Computed values

We ran r2SCAN+rVV10 on rhombohedral Sc2TlP in R-3m and found that its K_0 is 76 GPa. When Li2PdH2 in I4/mmm is calculated with r2SCAN, the D_calc is 4.15 g/cm³, the energy above the convex hull of competing phases is -26 meV/atom, the atomisation energy per atom is 2.85 eV/atom and the density of states at the Fermi level is 0.07 per eV per atom.